Computed values

At the scalar-relativistic MP2 level, a single gas-phase pair of neutral Be and Hf atoms (lowest-lying state found, measured from the free-atom dissociation limit) (remark: not checked against measurements; lacks spin-orbit coupling, which matters here) shows a pair interaction energy at an interatomic distance of 1.3 Å of 9.465 eV, a pair interaction energy at an interatomic distance of 1.4 Å of 6.408 eV, a pair interaction energy at an interatomic distance of 1.5 Å of 4.412 eV, a pair interaction energy at an interatomic distance of 1.6 Å of 3.038 eV, a pair interaction energy at an interatomic distance of 1.8 Å of 1.404 eV and a pair interaction energy at an interatomic distance of 2 Å of 0.344 eV.
According to scalar-relativistic r2SCAN, a single gas-phase pair of neutral Ag and Te atoms (lowest-lying state found, measured from the free-atom dissociation limit) (remark: not checked against measurements) has a pair interaction energy at an interatomic distance of 1.4 Å of 45.86 eV, a pair interaction energy at an interatomic distance of 1.5 Å of 28.95 eV, a pair interaction energy at an interatomic distance of 1.6 Å of 17.97 eV, a pair interaction energy at an interatomic distance of 1.8 Å of 6.027 eV, a pair interaction energy at an interatomic distance of 2 Å of 0.864 eV and a pair interaction energy at an interatomic distance of 2.2 Å of -1.272 eV.
At the scalar-relativistic Hartree-Fock level, an isolated pair of neutral Si and Ga atoms (lowest electronic state found, relative to the separate atoms) (remark: not checked against measurements) shows a pair interaction energy at an interatomic distance of 0.2 Å of 8284.2 eV, a pair interaction energy at an interatomic distance of 0.25 Å of 5191.5 eV, a pair interaction energy at an interatomic distance of 0.3 Å of 3397.7 eV, a pair interaction energy at an interatomic distance of 0.35 Å of 2291.0 eV, a pair interaction energy at an interatomic distance of 0.4 Å of 1594.8 eV and a pair interaction energy at an interatomic distance of 0.45 Å of 1149.8 eV.
According to scalar-relativistic PBE0, a single gas-phase pair of neutral Pd and Cd atoms (lowest-lying state found, measured from the free-atom dissociation limit) (remark: not checked against measurements) has a pair interaction energy at an interatomic distance of 2.4 Å of -0.847 eV.
At the scalar-relativistic Hartree-Fock level, a single gas-phase pair of neutral Sc and Pd atoms (lowest-lying state found, measured from the free-atom dissociation limit) (remark: not checked against measurements) shows a pair interaction energy at an interatomic distance of 0.6 Å of 958.9 eV, a pair interaction energy at an interatomic distance of 0.7 Å of 543.8 eV, a pair interaction energy at an interatomic distance of 0.8 Å of 313.1 eV, a pair interaction energy at an interatomic distance of 0.9 Å of 187.3 eV, a pair interaction energy at an interatomic distance of 1 Å of 115.7 eV and a pair interaction energy at an interatomic distance of 1.1 Å of 72.76 eV.
According to scalar-relativistic ωB97M-V, a single gas-phase pair of neutral He and Be atoms (lowest-lying state found, measured from the free-atom dissociation limit) (remark: not checked against measurements) has a pair interaction energy at an interatomic distance of 2 Å of 0.504 eV, a pair interaction energy at an interatomic distance of 2.2 Å of 0.312 eV, a pair interaction energy at an interatomic distance of 2.4 Å of 0.188 eV, a pair interaction energy at an interatomic distance of 2.6 Å of 0.110 eV, a pair interaction energy at an interatomic distance of 2.8 Å of 0.062 eV and a pair interaction energy at an interatomic distance of 3 Å of 0.033 eV.
At the scalar-relativistic LDA level, an isolated pair of neutral C and Os atoms (lowest electronic state found, relative to the separate atoms) (remark: not checked against measurements) shows a pair interaction energy at an interatomic distance of 0.2 Å of 7199.3 eV, a pair interaction energy at an interatomic distance of 0.25 Å of 4400.3 eV, a pair interaction energy at an interatomic distance of 0.3 Å of 2870.2 eV, a pair interaction energy at an interatomic distance of 0.35 Å of 1933.0 eV, a pair interaction energy at an interatomic distance of 0.4 Å of 1334.8 eV and a pair interaction energy at an interatomic distance of 0.45 Å of 946.4 eV.
At the scalar-relativistic CCSD(T) level, an isolated pair of neutral Rh and Re atoms (lowest electronic state found, relative to the separate atoms) (remark: not checked against measurements; lacks spin-orbit coupling, which matters here; less sure, as one determinant describes the pair poorly) shows a pair interaction energy at an interatomic distance of 2 Å of -1.312 eV and a pair interaction energy at an interatomic distance of 2.2 Å of -2.001 eV.
According to scalar-relativistic r2SCAN, a single gas-phase pair of neutral N and Au atoms (lowest-lying state found, measured from the free-atom dissociation limit) (remark: not checked against measurements) has a pair interaction energy at an interatomic distance of 1.1 Å of 30.30 eV, a pair interaction energy at an interatomic distance of 1.2 Å of 16.68 eV, a pair interaction energy at an interatomic distance of 1.3 Å of 8.328 eV, a pair interaction energy at an interatomic distance of 1.4 Å of 3.311 eV, a pair interaction energy at an interatomic distance of 1.5 Å of 0.402 eV and a pair interaction energy at an interatomic distance of 1.6 Å of -1.190 eV.
At the scalar-relativistic MP2 level, a single gas-phase pair of neutral V and Br atoms (lowest-lying state found, measured from the free-atom dissociation limit) (remark: not checked against measurements) shows a pair interaction energy at an interatomic distance of 0.9 Å of 183.3 eV, a pair interaction energy at an interatomic distance of 1 Å of 114.8 eV, a pair interaction energy at an interatomic distance of 1.1 Å of 74.19 eV, a pair interaction energy at an interatomic distance of 1.2 Å of 47.98 eV, a pair interaction energy at an interatomic distance of 1.3 Å of 30.17 eV and a pair interaction energy at an interatomic distance of 1.4 Å of 18.53 eV.
At the scalar-relativistic r2SCAN level, a single gas-phase pair of neutral Fe and Tl atoms (lowest-lying state found, measured from the free-atom dissociation limit) (remark: not checked against measurements) shows a pair interaction energy at an interatomic distance of 0.8 Å of 460.6 eV and a pair interaction energy at an interatomic distance of 0.9 Å of 284.3 eV.
According to scalar-relativistic ωB97M-V, a single gas-phase pair of neutral Li and Mo atoms (lowest-lying state found, measured from the free-atom dissociation limit) (remark: not checked against measurements) has a pair interaction energy at an interatomic distance of 0.35 Å of 790.8 eV, a pair interaction energy at an interatomic distance of 0.4 Å of 563.5 eV, a pair interaction energy at an interatomic distance of 0.45 Å of 408.2 eV, a pair interaction energy at an interatomic distance of 0.5 Å of 301.0 eV, a pair interaction energy at an interatomic distance of 0.6 Å of 172.7 eV and a pair interaction energy at an interatomic distance of 0.7 Å of 105.3 eV.
According to scalar-relativistic ωB97M-V, an isolated pair of neutral Se atoms (lowest electronic state found, relative to the separate atoms) (remark: not checked against measurements) has a pair interaction energy at an interatomic distance of 0.6 Å of 1051.2 eV, a pair interaction energy at an interatomic distance of 0.7 Å of 581.7 eV, a pair interaction energy at an interatomic distance of 0.8 Å of 338.6 eV, a pair interaction energy at an interatomic distance of 0.9 Å of 208.5 eV, a pair interaction energy at an interatomic distance of 1 Å of 133.5 eV and a pair interaction energy at an interatomic distance of 1.1 Å of 86.81 eV.
According to scalar-relativistic PBE0, a single gas-phase pair of neutral Ar and Tc atoms (lowest-lying state found, measured from the free-atom dissociation limit) (remark: not checked against measurements) has a pair interaction energy at an interatomic distance of 1.2 Å of 51.37 eV, a pair interaction energy at an interatomic distance of 1.3 Å of 34.40 eV, a pair interaction energy at an interatomic distance of 1.4 Å of 23.19 eV, a pair interaction energy at an interatomic distance of 1.5 Å of 15.68 eV, a pair interaction energy at an interatomic distance of 1.6 Å of 10.64 eV and a pair interaction energy at an interatomic distance of 1.8 Å of 5.022 eV.
According to scalar-relativistic MP2, a single gas-phase pair of neutral Si and Te atoms (lowest-lying state found, measured from the free-atom dissociation limit) (remark: not checked against measurements) has a pair interaction energy at an interatomic distance of 2 Å of -3.811 eV.
According to scalar-relativistic CCSD(T), a single gas-phase pair of neutral Mn and W atoms (lowest-lying state found, measured from the free-atom dissociation limit) (remark: not checked against measurements; lacks spin-orbit coupling, which matters here) has a pair interaction energy at an interatomic distance of 1.8 Å of -0.104 eV and a pair interaction energy at an interatomic distance of 2 Å of -0.700 eV.
According to scalar-relativistic Hartree-Fock, a single gas-phase pair of neutral He and Re atoms (lowest-lying state found, measured from the free-atom dissociation limit) (remark: not checked against measurements; lacks spin-orbit coupling, which matters here) has a pair interaction energy at an interatomic distance of 3.25 Å of 0.075 eV.
At the scalar-relativistic ωB97M-V level, a single gas-phase pair of neutral Se and Mo atoms (lowest-lying state found, measured from the free-atom dissociation limit) (remark: not checked against measurements) shows a pair interaction energy at an interatomic distance of 0.3 Å of 8980.5 eV, a pair interaction energy at an interatomic distance of 0.35 Å of 6002.5 eV, a pair interaction energy at an interatomic distance of 0.4 Å of 4173.5 eV, a pair interaction energy at an interatomic distance of 0.45 Å of 3029.3 eV, a pair interaction energy at an interatomic distance of 0.5 Å of 2198.8 eV and a pair interaction energy at an interatomic distance of 0.6 Å of 1164.8 eV.
At the scalar-relativistic LDA level, a single gas-phase pair of neutral Co and La atoms (lowest-lying state found, measured from the free-atom dissociation limit) (remark: not checked against measurements) shows a pair interaction energy at an interatomic distance of 0.7 Å of 669.9 eV, a pair interaction energy at an interatomic distance of 0.8 Å of 389.6 eV, a pair interaction energy at an interatomic distance of 0.9 Å of 223.7 eV, a pair interaction energy at an interatomic distance of 1 Å of 127.9 eV, a pair interaction energy at an interatomic distance of 1.1 Å of 72.84 eV and a pair interaction energy at an interatomic distance of 1.2 Å of 40.53 eV.
According to scalar-relativistic LDA, a single gas-phase pair of neutral Ti and Co atoms (lowest-lying state found, measured from the free-atom dissociation limit) (remark: not checked against measurements) has a pair interaction energy at an interatomic distance of 1.1 Å of 24.77 eV, a pair interaction energy at an interatomic distance of 1.2 Å of 10.57 eV, a pair interaction energy at an interatomic distance of 1.3 Å of 2.359 eV, a pair interaction energy at an interatomic distance of 1.4 Å of -2.115 eV, a pair interaction energy at an interatomic distance of 1.5 Å of -4.387 eV and a pair interaction energy at an interatomic distance of 1.6 Å of -5.405 eV.
At the scalar-relativistic r2SCAN level, a single gas-phase pair of neutral Ca and Pd atoms (lowest-lying state found, measured from the free-atom dissociation limit) (remark: not checked against measurements) shows a pair interaction energy at an interatomic distance of 2 Å of -2.306 eV.
According to scalar-relativistic LDA, a single gas-phase pair of neutral Ge and Zr atoms (lowest-lying state found, measured from the free-atom dissociation limit) (remark: not checked against measurements) has a pair interaction energy at an interatomic distance of 0.3 Å of 8152.8 eV, a pair interaction energy at an interatomic distance of 0.35 Å of 5499.3 eV, a pair interaction energy at an interatomic distance of 0.4 Å of 3805.7 eV, a pair interaction energy at an interatomic distance of 0.45 Å of 2717.4 eV, a pair interaction energy at an interatomic distance of 0.5 Å of 2007.7 eV and a pair interaction energy at an interatomic distance of 0.6 Å of 1085.8 eV.
According to scalar-relativistic PBE0, a single gas-phase pair of neutral Si and Tl atoms (lowest-lying state found, measured from the free-atom dissociation limit) (remark: not checked against measurements; lacks spin-orbit coupling, which matters here) has a pair interaction energy at an interatomic distance of 1 Å of 136.2 eV, a pair interaction energy at an interatomic distance of 1.1 Å of 86.94 eV, a pair interaction energy at an interatomic distance of 1.2 Å of 56.43 eV, a pair interaction energy at an interatomic distance of 1.3 Å of 36.99 eV, a pair interaction energy at an interatomic distance of 1.4 Å of 24.26 eV and a pair interaction energy at an interatomic distance of 1.5 Å of 15.74 eV.
According to scalar-relativistic r2SCAN, a single gas-phase pair of neutral H and K atoms (lowest-lying state found, measured from the free-atom dissociation limit) (remark: not checked against measurements) has a pair interaction energy at an interatomic distance of 1.2 Å of 3.758 eV, a pair interaction energy at an interatomic distance of 1.3 Å of 2.255 eV, a pair interaction energy at an interatomic distance of 1.4 Å of 1.100 eV, a pair interaction energy at an interatomic distance of 1.5 Å of 0.216 eV, a pair interaction energy at an interatomic distance of 1.6 Å of -0.450 eV and a pair interaction energy at an interatomic distance of 1.8 Å of -1.294 eV.
According to scalar-relativistic r2SCAN, a single gas-phase pair of neutral Al and Os atoms (lowest-lying state found, measured from the free-atom dissociation limit) (remark: not checked against measurements; lacks spin-orbit coupling, which matters here) has a pair interaction energy at an interatomic distance of 0.9 Å of 177.4 eV, a pair interaction energy at an interatomic distance of 1 Å of 111.1 eV, a pair interaction energy at an interatomic distance of 1.1 Å of 69.84 eV, a pair interaction energy at an interatomic distance of 1.2 Å of 44.37 eV, a pair interaction energy at an interatomic distance of 1.3 Å of 28.50 eV and a pair interaction energy at an interatomic distance of 1.4 Å of 17.64 eV.
At the scalar-relativistic PBE0 level, a single gas-phase pair of neutral He and Se atoms (lowest-lying state found, measured from the free-atom dissociation limit) (remark: not checked against measurements) shows a pair interaction energy at an interatomic distance of 0.07 Å of 8232.7 eV, a pair interaction energy at an interatomic distance of 0.1 Å of 4823.0 eV, a pair interaction energy at an interatomic distance of 0.125 Å of 3360.4 eV, a pair interaction energy at an interatomic distance of 0.15 Å of 2442.9 eV, a pair interaction energy at an interatomic distance of 0.2 Å of 1394.9 eV and a pair interaction energy at an interatomic distance of 0.25 Å of 861.3 eV.
According to scalar-relativistic MP2, a single gas-phase pair of neutral Cu and Ba atoms (lowest-lying state found, measured from the free-atom dissociation limit) (remark: not checked against measurements) has a pair interaction energy at an interatomic distance of 1 Å of 161.3 eV, a pair interaction energy at an interatomic distance of 1.1 Å of 100.9 eV, a pair interaction energy at an interatomic distance of 2 Å of 1.273 eV, a pair interaction energy at an interatomic distance of 2.2 Å of -0.192 eV and a pair interaction energy at an interatomic distance of 2.4 Å of -0.932 eV.
According to scalar-relativistic Hartree-Fock, a single gas-phase pair of neutral Zr and Os atoms (lowest-lying state found, measured from the free-atom dissociation limit) (remark: not checked against measurements; lacks spin-orbit coupling, which matters here) has a pair interaction energy at an interatomic distance of 1.8 Å of 2.967 eV and a pair interaction energy at an interatomic distance of 2 Å of 0.832 eV.
At the scalar-relativistic r2SCAN level, a single gas-phase pair of neutral V and W atoms (lowest-lying state found, measured from the free-atom dissociation limit) (remark: not checked against measurements; r2SCAN's free V atom has a configuration that isn't the lowest in CCSD(T); lacks spin-orbit coupling, which matters here) shows a pair interaction energy at an interatomic distance of 1.6 Å of 0.446 eV, a pair interaction energy at an interatomic distance of 1.8 Å of -2.222 eV and a pair interaction energy at an interatomic distance of 2 Å of -2.597 eV.
At the scalar-relativistic MP2 level, a single gas-phase pair of neutral Mg and Ta atoms (lowest-lying state found, measured from the free-atom dissociation limit) (remark: not checked against measurements; lacks spin-orbit coupling, which matters here; less sure, as one determinant describes the pair poorly) shows a pair interaction energy at an interatomic distance of 2.2 Å of 1.347 eV.
At the scalar-relativistic ωB97M-V level, a single gas-phase pair of neutral Ar and Hf atoms (lowest-lying state found, measured from the free-atom dissociation limit) (remark: not checked against measurements) shows a pair interaction energy at an interatomic distance of 0.3 Å of 7537.8 eV, a pair interaction energy at an interatomic distance of 0.35 Å of 5029.7 eV, a pair interaction energy at an interatomic distance of 0.4 Å of 3476.1 eV, a pair interaction energy at an interatomic distance of 0.45 Å of 2441.5 eV, a pair interaction energy at an interatomic distance of 0.5 Å of 1744.7 eV and a pair interaction energy at an interatomic distance of 0.6 Å of 954.5 eV.
According to scalar-relativistic ωB97M-V, a single gas-phase pair of neutral Sb and Xe atoms (lowest-lying state found, measured from the free-atom dissociation limit) (remark: not checked against measurements) has a pair interaction energy at an interatomic distance of 2.4 Å of 2.683 eV, a pair interaction energy at an interatomic distance of 2.6 Å of 1.691 eV, a pair interaction energy at an interatomic distance of 2.8 Å of 1.276 eV, a pair interaction energy at an interatomic distance of 3 Å of 0.761 eV, a pair interaction energy at an interatomic distance of 3.25 Å of 0.343 eV and a pair interaction energy at an interatomic distance of 3.5 Å of 0.136 eV.